First-principles data

DFT (r2SCAN) run on Au4Cu5 (space group I4/mmm), Pt substituting for Cu (next to 6 Au and 6 Cu), 1 in 15 finished: density of states within about 0.4 eV of the Fermi energy = 0.271 states/eV per atom